Calculated properties

LDA gives Zn2Al2O5 (P63/mmc) (-1% biaxial strain in the (10-10) plane) a calculated E_g^dir of 2.321 eV. PBEsol predicts that Sr2HfTiO6 (Amm2) (-2.4% biaxial strain in the (010) plane, other dimensions held) has an electron effective mass m* of 1.18 m_0. PBEsol gives In2GeSiO7 (#8) an electron effective mass m* of 0.30 m_0. MACE-MPA-0 (machine-learned potential) gives SnCd2Ag4Mg (#166) (-0.5% uniaxial deformation along [0001]) an atomic volume of 19.7 Å³/atom. PBE gives AlGe2TaO6 (#225) an electron effective mass m* of 0.28 m_0. Stillinger-Weber (force field) gives ordered ZnS0.5Te0.5 (#160) (under biaxial strain of -1.6% in the (0001) plane) an atomic volume of 23.9 Å³/atom. PET-OMAD-S (machine-learned potential) predicts that ordered Sc0.5Al0.5N (#156) has a lowest Γ-point phonon frequency excluding acoustic modes (imaginary reported as negative) of 199.4 1/cm. PET-OMAD-S (machine-learned potential) gives Sc2PbTe4 (Pnma) a Hill-averaged shear modulus G_H of 21.19 GPa, a Hill-averaged Young's modulus of 54.45 GPa, a Poisson's ratio ν_H in the Hill approximation of 0.285, an aggregate compressional wave velocity V_P of 3.291 km s⁻¹, a polycrystalline shear wave velocity of 1.805 km s⁻¹ and an elastic Debye temperature θ_D of 194.0 K. In the lab, unstrained ZnS (8H, P63mc) shows a = 3.82, c = 24.96 Å. In the lab, unstrained ZnS (phase not stated) shows a density of 4.11 g/cm³ (Irtran-2). PBEsol predicts that 8H-zinc sulfide (under biaxial strain of -0.5% in the (10-10) plane) has a c of 24.65 angstrom, a density of 4.230 g/cm3, an average nearest-neighbor distance of 2.314 angstrom, a smallest first-neighbour distance of sulfur of 2.313 angstrom, a longest center-to-vertex distance in the S coordination polyhedron of 2.319 angstrom and a perpendicular strain ε_⊥ along the (10-10) normal of 0.436 %. PBEsol gives ordered Sn0.25Si0.75O2 (#143) (under biaxial strain of -3% in the (0001) plane) an atomic volume of 16.7 Å³/atom. PBE gives ZnCd2BeSe4 (#6) (under biaxial strain of -0.75% in the (100) plane) a cell length a of 6.858 angstrom, a lattice parameter b of 4.058 angstrom, a c of 7.034 angstrom, a density of 5.218 g/cm3, an average nearest-neighbor distance of 2.412 angstrom and a smallest first-neighbour distance of cadmium of 2.601 angstrom. MACE-MPA-0 (machine-learned potential) gives NiFeMn (#42) a heat of formation of 0.02 eV atom⁻¹. LDA gives Li2BiAsSnS6 (P3) a density of 4.579 g/cm3, an average nearest-neighbor distance of 2.513 angstrom, a cell length a of 6.420 angstrom, a c of 6.186 angstrom and a mean first-shell distance ⟨R⟩ for the Li site of 2.907 angstrom. PBEsol gives Ni3Fe2Mn (#10) (under biaxial strain of -1.5% in the (001) plane) a cell length a of 4.253 angstrom, a lattice parameter b of 2.425 angstrom, a c of 6.112 angstrom, a density of 9.028 g/cm3, an average nearest-neighbor distance of 2.425 angstrom and a smallest first-neighbour distance of manganese of 2.425 angstrom. LDA predicts that Ge2SiN4 (Pm) (+2% uniaxial strain along [010]) has an electron effective mass m* of 0.34 m_0. LDA predicts that In4TeSe2S (P3m1) (P3m1 order with 12% unlike pairs) (remark: doubtful: it includes the strain energy of another functional's geometry) has an energy difference ΔE with respect to the P3m1 arrangement having 0% dissimilar-atom pairs of -0.398 meV per atom.